When rhombohedral CdSiH6 (R-3) is calculated with GGA-PBE, the lattice constant a is 5.073 Å and the lattice constant c is 12.45 Å.